Calculated properties

[HSE06 hybrid DFT] monoclinic HfO2, phosphorus-for-oxygen substitution, on the O site with 3 Hf neighbours at a mean 2.08 Å, net spin 0 μB at charge +5 and 1 μB at charge +4, in a metastable form at charge +4 (remark: it has rearranged away from the named sites; one charge is never the lowest (negative U)): mass-weighted displacement ΔQ between charge states +5 and +4 = 4.68 amu^½ Å, maximum ionic displacement between the +5 and +4 charge states = 0.41 Å